First-principles data

V_O with added S near the a-HfO2/a-InGaZn4O7 interface (at a depth of 0.2 Å in amorphous HfO2 from interface 1) was studied in HSE06 (remark: one site in one model; the passivant doesn't stay bonded at the defect; its depth differs with its charge), where its net magnetic moment (spin only) in charge state +6 equals 0.00 Bohr magnetons, its nearest-neighbor distance of the S atom, to O, charge state +6 equals 1.512 angstrom and its q_IAO(S), charge state +6 equals 1.66 e.
layered Y-doped Pca2₁ HfO2, Y on 12.5% of cation sites filling adjacent cation planes ⊥ b in turn, with compensating vacancies on 3.12% of O sites (zero external stress, Hf28Y4O62 periodic cell, one domain, index 1 for the long axis and 3 for the polar axis, pointing along P relative to fluorite) was studied in GGA-PBEsol (remark: not checked against measurements), where its elastic constant C44 equals 76 GPa, its elastic constant C55 equals 65 GPa and its elastic constant C66 equals 100 GPa.